Simulation summary

- bare Ta(110), O atom (bonded to C, and to 3 Ta of the surface) of intact adsorbed HCOOH, coverage 0.81 per nm²: r2SCAN+rVV10 bond length O-C 1.41 Å, shortest bond length O-Ta (to the surface) 2.13 Å, longest bond length O-Ta (to the surface) 2.41 Å, height above the adsorbate-free surface's top heavy atom 1.4 Å
- α-cristobalite SiO2(101) with 4.9 single silanols per nm², O atom (bonded to C and Ta; accepting an H bond from O; one of 5 alike) of intact adsorbed Ta(OMe)5, coverage 0.61 per nm²: r2SCAN+rVV10 bond length O-C 1.42 Å, bond length O-Ta 1.97 Å, hydrogen-bond length from H to its acceptor (accepted from O) 1.57 Å, height above the adsorbate-free surface's top heavy atom 1.6 Å
- bare (10-10) facet of hexagonal wurtzite ZnO, O atom (in C2H3O2; bonded to C, and to Zn of the surface; one of 2 alike) of reacted acetic acid (split into C2H3O2 (on Zn) and H (on O)), adsorbate coverage of 0.75 per nm²: r2SCAN+rVV10 (remark: other products may be lower) bond length O-C 1.26 Å, bond length O-Zn (to the surface) 1.96 Å, height above the adsorbate-free surface's top heavy atom 1.8 Å